Calculated properties

HSE06 predicts that phosphorus on the silicon site next to a vacancy on the zirconium sublattice in ZrSiO<sub>4</sub> (space group I4<sub>1</sub>/amd, tetragonal) (ground-state configuration in each charge state) (remark: not checked against measurements) has a defect level E(-1/-3) − E<sub>v</sub>, hydrostatic strain with ΔV/V₀ = -1.5% of 1.874 eV, a defect level E(-1/-3) − E<sub>v</sub>, hydrostatic strain with ΔV/V₀ = +1.5% of 1.770 eV, a thermodynamic transition level ε(-1/-3) relative to the valence band maximum under -2% biaxial strain in the (001) plane of 1.926 eV, a thermodynamic transition level ε(-1/-3) relative to the valence band maximum under +2% biaxial strain in the (001) plane of 1.743 eV, a (-1/-3) charge transition level above the VBM at -1% strain under uniaxial stress along [100], most favorable defect orientation of 1.872 eV and a (-1/-3) charge transition level above the VBM at +1% strain under uniaxial stress along [100], most favorable defect orientation of 1.828 eV.
r2SCAN+rVV10 gives a short-circuited TiN(111)/Hf<sub>0.5</sub>Zr<sub>0.5</sub>O<sub>2</sub>(001)/TiN(111) capacitor with a polar Pca2_1 film and Ti-terminated electrodes (8 cation planes thick, ordered alloy, rock-salt TiN strained to fit the film, single domain, polarization counted from cubic fluorite, with Sn in place of all the outermost cations at its top interface, polarized away from the top interface, planes counted from the interface that the polarization points away from) (remark: not checked against measurements; an interface reacted; the film became distorted at an interface) an electronic density of states D(E<sub>F</sub>) in cation layer 1 of 0.046 per eV per cation, an electronic density of states D(E<sub>F</sub>) in cation layer 2 of 0.0043 per eV per cation, an electronic density of states D(E<sub>F</sub>) in cation layer 3 of 0.00050 per eV per cation, an electronic density of states D(E<sub>F</sub>) in cation layer 4 of 5.9e-05 per eV per cation, an electronic density of states D(E<sub>F</sub>) in cation layer 5 of 0.00018 per eV per cation and an electronic density of states D(E<sub>F</sub>) in cation layer 6 of 0.0040 per eV per cation.
r2SCAN+rVV10 gives a neutral P atom on C's site in adsorbate-free diamond(001)-2×1 (slab model with a 1.01 nm² lateral cell) (remark: a carrier lies partly on the slab's underside; a structure isn't fully relaxed; its electronic state is in doubt; the reference's carrier lies at the surface, so it depends on that one's depth) an average phosphorus–host bond length (phosphorus in the second atomic layer) of 1.74 Å.
harmonic transition-state theory on r2SCAN+rVV10//rev-vdW-DF2 gives the reaction Ir(MeCp)(cod)* → Ir(cod)* + (MeCp)* on Ir(111) precovered with 1.2 (MeCp) per nm² (1.61 nm² cell, cod: 1,5-cyclooctadiene) (remark: the same calculation in rev-vdW-DF2 missed its lab check on clean surfaces' barriers; the path may rise further; any barrier to entering the layer is left out; only an estimate, as no saddle converged; may be too fast, as any rise to the separated fragments isn't counted) a log₁₀ of the reaction probability per gas-surface collision at 300 °C, without blocking by the layer of -3.2.
PBE0-D3(BJ)//ωB97X-D3(BJ) predicts that the gas-phase ion-pair formation e⁻ + PdMe2(PMe3) → PdMe(PMe3)⁺ + CH3⁻ + e⁻ (remark: not checked against measurements) has a minimum energy thermochemically required for the reaction at 0 K of 7.78 eV.
rev-vdW-DF2 gives the reaction Rh(EtCp)(chd)* → Rh(chd)* + (EtCp)* on Rh(100) (chd: 1,3-cyclohexadiene) (remark: this method missed its lab check; the path may rise further; only an estimate, as no saddle converged) a reaction barrier measured from the adsorbed reactant of 0.17 eV and a TS energy vs. gas-phase reactant of -1.69 eV.
r²SCAN predicts that the recoil ejection of F from the surface of rearranged form of fluorinated wurtzite ZnO(10-10), with F (F knocked outward at 0° to the surface normal, starting 1.93 Å below the highest atom, 3 F-Zn bonds to the substrate, 1.34 nm² supercell at 0 K) (remark: not checked against measurements) has a ΔE for removal of neutral F to infinity (all atoms frozen) of 6.25 eV.
r²SCAN gives vacancy-assisted gallium migration in Ni<sub>2</sub>Al<sub>3</sub> (space group P-3m1, trigonal) (Al sublattice, paired with V_Al, rich limits at the elemental references or the onset of spontaneous vacancy formation, other compounds not considered) (remark: this method missed its lab check; an upper bound; diffusion in real samples may be far faster) a Q with thermal equilibrium vacancies (Ni-rich limit) of 2.88 eV and a Q with thermal equilibrium vacancies (Al-rich limit) of 3.95 eV.
LAK on r2SCAN geometries gives ZnSe (F-43m) with In on 1.56% of the Zn sites (3.4×10²⁰ cm⁻³) (periodic array of neutral dopants, at the undoped r2SCAN lattice, no spin-orbit coupling) (remark: not checked against measurements; its carriers are neither clearly free nor bound) a doping-induced conduction band edge shift ΔE<sub>c</sub> for the lowest split level (majority spin) of -0.118 eV, a majority-spin spectral weight of the lowest CBM sublevel of 86 %, a doping-induced shift of the second-lowest majority-spin CBM sublevel of 0.431 eV and a spectral weight of the second-lowest CBM-derived level (majority spin) of 13 %.
r2SCAN ΔSCF on r2SCAN+rVV10 geometries predicts that a C atom (bonded to H and 2 C, and to W of the surface; one of 2 alike) of intact adsorbed PhSH on bare W(110) (coverage 0.88 per nm²) (remark: not checked against measurements; at best metastable, as a reacted form is lower) has a core-level C 1s binding-energy shift (relative to C bonded to H and 2 C in gaseous PhSH, C-C 1.39 Å, the higher in binding energy of 2 such, after adding the adsorbate-free surface's work function) of -1.53 eV, an initial-state part of the C 1s shift (relative to C bonded to H and 2 C in gaseous PhSH, C-C 1.39 Å, the higher in binding energy of 2 such, after adding the adsorbate-free surface's work function) of 1.23 eV and a final-state (screening) part of the C 1s shift (relative to C bonded to H and 2 C in gaseous PhSH, C-C 1.39 Å, the higher in binding energy of 2 such, after adding the adsorbate-free surface's work function) of -2.76 eV.
r²SCAN gives a Ga atom (bonded to 4 O; 3.16 Å from the defect) at interstitial H (charge -1; as a hydroxyl; nearest metals In at 2.5 Å, Ga at 2.6 Å, Ga at 2.6 Å, In at 3.0 Å and Ga at 3.2 Å) in amorphous In-Ga oxide (In:Ga = 1:5) (remark: such values missed their lab check; a learned potential made the glass; metals trap two of the electrons, and in HSE06 such forms are almost never as stable as charge +1) a gallium-71 quadrupolar coupling C_Q of 24.8 MHz and a η (EFG) of 0.78.
r²SCAN gives N-vacancy defect near the interface between Al<sub>2</sub>O<sub>3</sub> and Al<sub>0.25</sub>Ga<sub>0.75</sub>N(0001) (4.0 Å deep in Al<sub>0.25</sub>Ga<sub>0.75</sub>N, interface 1, Ga-face (0001) Al<sub>0.25</sub>Ga<sub>0.75</sub>N/Al<sub>2</sub>O<sub>3</sub>) (remark: one site in one model; shallow levels aren't counted) a charge state with minimum formation energy at the Al<sub>0.25</sub>Ga<sub>0.75</sub>N VBM of 3 e and a charge state with the lowest formation energy for E<sub>F</sub> at the CBM of Al<sub>0.25</sub>Ga<sub>0.75</sub>N of 0.00 e.